First-principles data

Si(001)-(2×1) with SB steps lacking rebonded edge atoms and H passivation away from the reaction site, reaction SiH2CH3* + H* → SiH2* + CH4(g) (elimination from an adsorbed fragment; the group's CH3 leaves with the other site's H) at two neighbouring atoms of a step's edge (Si-SiH2CH3 and Si-H), surface supercell of 4.73 nm² by r2SCAN+rVV10 (remark: not checked against measurements; the path's product lies well above the lowest) → reverse activation barrier measured from the adsorbed final state 0.85 eV
an O vacancy near the interface of amorphous SiO2 on amorphous InGaZnO4 (model 2), 1.3 Å into the amorphous InGaZnO4 from interface 2, total charge 0, reaction: the O vacancy + H2 → 2 H on its cations by r2SCAN+rVV10 (remark: one path at one site in one model; an end point may not be fully relaxed; more than one step, with one saddle converged; not checked against measurements) → energy of the transition state relative to the final state 1.37 eV
Ge(110) surface with Cl termination, reaction GeH4(g) + Cl* → GeH3* + HCl(g) (exchange with a surface group; the two bonds swap partners) at a surface Ge atom, surface supercell of 1.36 nm² by r2SCAN+rVV10 (remark: not checked against measurements; a state may be no true minimum; includes the strain of a crowded layer) → reverse activation barrier measured from the adsorbed final state 0.24 eV
(001) silicon with a SiO₂ overlayer, Si dangling bond (backed by three Si, a model of the Pb1 centre) near the interface, 0.6 Å into the Si from interface 2, total charge 0, reaction: Si-H + NH3 → Si-NH2 + H2 by DFT (r2SCAN) (remark: one path at one site in one model; an end point may not be fully relaxed; more than one step, with one saddle converged; not checked against measurements) → energy of the transition state relative to the final state 1.56 eV
a Si dangling bond (backed by three O) near the interface of SiO2 on the polar faces of 4H-SiC, 4.6 Å into the amorphous SiO2 from interface 1, the Si face, (0001), of 4H-SiC against SiO2, total charge 0, reaction: Si• + NH3 → Si-NH2 + H by HISS (remark: one path at one site in one model; the bonds that change differ from those named; not checked against measurements) → energy of the transition state relative to the final state 0.76 eV
silicon dangling bond with two Si neighbors and one O neighbor, near the interface between Si(001) and HfSiO₄, 0.6 Å into the Si from interface 2, the lower (001) face of Si against HfSiO4, total charge 0, reaction: Si• + H2O → Si-OH + H by LC-ωPBE (remark: one path at one site in one model; the bonds that change differ from those named; the released atom ends up bonded, not free; the products have a lower arrangement; not checked against measurements) → energy of the transition state relative to the final state 0.90 eV
α-cristobalite SiO₂(101) terminated by 4.9 non-geminal single silanol groups per nm², reaction O-Hf(NEtMe)3* + N2H4 → O-Hf(NEtMe)2(NHNH2)* + HNEtMe (co-reactant's ligand exchange; following O-H* + Hf(NEtMe)4 → O-Hf(NEtMe)3* + HNEtMe; the grafted Hf is bonded to one O and one OH of the surface), surface supercell of 1.63 nm² by r2SCAN+rVV10 (remark: this method missed its lab check on barriers; a barrierless path may exist; a higher saddle may lie on the way; a lower path may exist; other bonds change too) → reverse activation barrier measured from the adsorbed final state 1.35 eV
(111)-oriented palladium with a clean surface, etch step CCl4(g) → CCl3 (on 2 Pd) + Cl (on 3 Pd), where the CCl3 is held only through its Cl, with no bond from its C to the surface (CCl4 breaking its C-Cl bond), cell area 1.05 nm² by rev-vdW-DF2//r2SCAN+rVV10 (remark: not checked against measurements; a barrierless path may exist; a far lower form of the product probably exists; its electronic state is in doubt) → activation barrier in the reverse direction 0.13 eV
near-interface regular oxygen atom, a-HfO₂ on a-InGa₃Zn₂O₈, 0.7 Å into the amorphous InGa3Zn2O8 from interface 2, total charge +1, reaction: O-H → H on another O, sought towards the channel's middle by HISS (remark: one path at one site in one model; an end point may not be fully relaxed; may include a change elsewhere in the stack; the products have a lower arrangement; not checked against measurements) → energy of the transition state relative to the final state 0.29 eV, reaction energy -0.14 eV
hydroxylated wurtzite ZnO(0001), with 5.6 bridging OH per nm², etch step *Zn + *OH + HF(g) → *Zn-F + H2O(g) (HF turning OH into H2O), cell area 1.08 nm² by rev-vdW-DF2//r2SCAN+rVV10 (remark: not checked against measurements; a higher saddle may lie on the way; the polar slab has an unscreened field; the product is barely a minimum; the saddle covers only a later part of the step; the saddle covers only part of the step) → reverse reaction barrier with the products still adsorbed 0.01 eV
fluorinated β-Ga₂O₃ (010) surface with an F coverage of 11.6 nm⁻², ligand transfer F* + HI → I* + HF, which hands I to a top Ga atom (originally bonded to 3 F and 2 O), cell area 1.37 nm² by HSE06-D3(BJ)//r2SCAN+rVV10 (remark: r2SCAN+rVV10 missed its lab check on barriers; a higher saddle may lie on the way; the saddle covers only a later part of the step; the saddle covers only part of the step; the saddle may be that of another motion; the surface is metastable, as it has a lower form) → reverse reaction barrier with the products still adsorbed 0.48 eV
HfO₂(1̄11) (monoclinic, chlorinated surface, 9.2 Cl/nm²), ligand transfer Cl* + CH3COOH → CH3COO* + HCl, which hands CH3COO to a top Hf atom (originally bonded to 4 O and 3 Cl), cell area 1.31 nm² by rev-vdW-DF2//r2SCAN+rVV10 (remark: r2SCAN+rVV10 missed its lab check on barriers; a far lower form of the product probably exists; includes the strain of a crowded layer) → reverse reaction barrier with the products still adsorbed 0.79 eV
undercoordinated Ge atom (three bonds to Si, one dangling bond) near the boundary between SiO₂ and the (001) surface of relaxed Si₀.₇₅Ge₀.₂₅, 0.5 Å into the Si0.75Ge0.25 from interface 2, total charge 0, reaction: Ge• + H2 → Ge-H + H by RPBE (remark: one path at one site in one model; the end was held apart, and is no minimum; a doubtful saddle; no saddle lies above both ends; the same calculation in HSE06 missed its lab check) → energy of the transition state relative to the final state 0.00 eV
(001) silicon with a Si₄O₅N₂ overlayer, Si dangling bond (backed by three Si, a model of the Pb1 centre) near the interface, 1.0 Å into the Si from interface 2, total charge 0, reaction: Si• + H2O → Si-OH + H by HISS (remark: one path at one site in one model; the bonds that change differ from those named; the released atom ends up bonded, not free; not checked against measurements) → energy of the transition state relative to the final state 0.56 eV
NH₂/NH-terminated β-Si₃N₄(0001) (6.0 NH₂/nm², 6.0 NH/nm²), etch step (*N)2(*NH)Ge(NH2) + HF(g) → (*N)2(*NH)GeF + NH3(g) (HF replacing NH2; Ge in place of the reacting Si atom), in-plane cell area of 1.50 nm² by rev-vdW-DF2//r2SCAN+rVV10 (remark: r2SCAN+rVV10 missed its lab check on barriers; a higher saddle may lie on the way; the saddle covers only a later part of the step; the saddle covers only part of the step) → E(TS) − E(adsorbed products) 1.08 eV
a regular O atom near the interface of amorphous Al2O3 on amorphous InGaZn4O7, 1.9 Å into the amorphous Al2O3 from interface 1, total charge +1, reaction: O-H → H on another O, sought towards the channel's middle by DFT (r2SCAN) (remark: one path at one site in one model; the products have a lower arrangement; not checked against measurements) → energy of the transition state relative to the final state 0.68 eV, reaction energy 0.89 eV
pristine monoclinic ZrO₂(1̄11), etch step *ZrF + HF(g) → *ZrF-F + H (on 1 O) (HF splitting its H-F bond; once the site has reacted with 1 HF), cell area 1.33 nm² by r2SCAN+rVV10 (remark: not checked against measurements; a higher saddle may lie on the way; the saddle covers only a later part of the step; the saddle covers only part of the step) → activation barrier in the reverse direction 0.07 eV
O-vacancy defect near the interface of an amorphous HfO₂ film on amorphous InGaZnO₄, 0.7 Å into the amorphous HfO2 from interface 2, total charge 0, reaction: the O vacancy + H2 → 2 H on its cations by RPBE (remark: one path at one site in one model; a lower spin state wasn't relaxed; not checked against measurements) → energy of the transition state relative to the final state 0.72 eV
(100)-oriented Si₀.₅Ge₀.₅ with a 2×1 surface whose dimer atoms each carry one Cl, etch step (*Ge)2SiCl2 + HCl(g) → (*Ge)SiCl3 + *GeH (HCl breaking the Si-Ge back bond; once the site has reacted with 1 HCl), Si center, neighbors before reaction Cl (2.05 Å), Cl (2.07 Å), Ge (2.40 Å) and Ge (2.41 Å), scission of the 2.41 Å bond, 1.22 nm² cell by rev-vdW-DF2//r2SCAN+rVV10 (remark: r2SCAN+rVV10 missed its lab check on barriers; includes the strain of a crowded layer; one random arrangement of the alloy; other bonds change too) → backward activation energy Ea,b 0.85 eV
normal As–As bond in the vicinity of the In₀.₅Ga₀.₅As(001)/Al₂O₃ interface (In₀.₅Ga₀.₅As with As termination), 1.2 Å into the In0.5Ga0.5As from interface 2, the lower As-terminated (001) face of In0.5Ga0.5As against Al2O3, total charge 0, reaction: As-As + H2O → As-OH + H-As by DFT (r2SCAN) (remark: one path at one site in one model; an end point may not be fully relaxed; a doubtful saddle; no saddle lies above both ends; more than one step, with one saddle converged; not checked against measurements) → energy of the transition state relative to the final state 0.00 eV
clean Si(001)-2x1, one subsurface As just under the site, reaction PH3(g) → PH2* + H* (dissociative adsorption) at the two atoms of one dimer (bare Si and bare Si), surface supercell of 2.36 nm² by RPBE//r2SCAN+rVV10 (remark: r2SCAN+rVV10 missed its lab check on barriers; its electronic state is in doubt) → ΔE‡_rev 1.64 eV
regular Al-O bond near the interface of Al2O3 on Ga-terminated GaAs(001), 1.2 Å into the amorphous Al2O3 from interface 1, the upper cation-terminated (001) face of GaAs against Al2O3, total charge 0, reaction: Al-O + HF → Al-F + H-O by DFT (r2SCAN) (remark: one path at one site in one model; the bonds that change differ from those named; may include a change elsewhere in the stack; not checked against measurements) → energy of the transition state relative to the final state 1.58 eV
near-interface regular Ga–O bond, a-Al₂O₃ on a-InGa₃Zn₂O₈, 0.9 Å into the amorphous InGa3Zn2O8 from interface 2, total charge 0, reaction: Ga-O + H2O → Ga-OH + H-O by DFT (r2SCAN) (remark: one path at one site in one model; not checked against measurements) → energy of the transition state relative to the final state 0.81 eV
N dangling bond (backed by three Ga) near the interface of Al₂O₃ on GaN(0001), 1.1 Å into the GaN from interface 2, the N face, (000-1), of GaN against Al2O3, total charge +1, reaction: among the atoms of N-H + H on an anion, a step that breaks N-H and O-H and forms N-H, Al-O and O-H by HISS (remark: one path at one site in one model; a more direct path may be much lower; not checked against measurements) → energy of the transition state relative to the final state 1.91 eV